Computed values

## glassy gallium-tellurium (12 at.% Ga and 88 at.% Te)
r2SCAN+rVV10 results
remark: a learned potential made the glass
mass density ρm: 5.628 g cm⁻³
Young's modulus of elasticity: 21.1 GPa
mean coordination number (MCN): 2.55
average bond distance: 2.780 Å
energy of formation: -0.00248 eV/atom

## glassy Nb10.9Al9.6Ti6.6Ge6O66.9
r2SCAN+rVV10 results
remark: a learned potential made the glass
mass density ρm: 4.087 g cm⁻³
Young's modulus of elasticity: 99.7 GPa
cation coordination number (mean): 5.06
average bond distance: 1.886 Å
energy of formation: -2.81 eV/atom